Simulation summary

Crystal  System  Method  Remark  Surface-normal component of the infrared intensity per cell [km/mol]
OH-terminated α-cristobalite SiO2(101) with 4.9 single Si-OH groups per nm²  band of the rock of CH3 bonded to Hf (the higher in wavenumber of 2 such; one mode per cell) at the reacting site after the step O-H* + HfCp2Me2 → O-Hf(C5H5)2Me* + CH4, 1.6 nm² per periodic cell  PBEsol  not checked against measurements; the product may have lower forms  0.0